DFT results

W2Ir3Co3 (Amm2) / PBEsol / formation energy: -0.22 eV per atom
Si4C3Ge (R3m) / rev-vdW-DF2 / formation energy: 0.03 eV per atom
Ga2SbPAs2 (I-4m2) / PW91 (remark: doubtful: it includes the strain energy of another functional's geometry) / formation energy: -0.02 eV per atom
Li2LaCd (Fm-3m) / PBE / formation energy: -0.10 eV per atom